Computed values

| Formula | Case | Theory | Remark | Activation barrier (from the adsorbed state) [eV] | Transition-state energy (relative to the separated reactants) [eV] | Overall barrier (largest rise from any state to a later one, desorption included) [eV] |
|---|---|---|---|---|---|---|
| α-cristobalite SiO2(101) with 4.9 single silanols per nm² | reaction Ge-O-H* + ZnEt2 → Ge-O-ZnEt* + C2H6 (next cycle's ligand exchange; following O-H* + GeCl4 → O-GeCl3* + HCl and then O-GeCl3* + H2O → O-GeCl2(OH)* + HCl and then O-GeCl2(OH)* + H2O → O-GeCl(OH)2* + HCl and then O-GeCl(OH)2* + H2O → O-Ge(OH)3* + HCl; the grafted Ge is bonded to one O of the surface), 1.63 nm² cell | HSE06-D3(BJ)//r2SCAN+rVV10 with a CCSD(T) cluster correction | r2SCAN+rVV10 missed its lab check on barriers | 0.82 | 0.03 | 0.82 |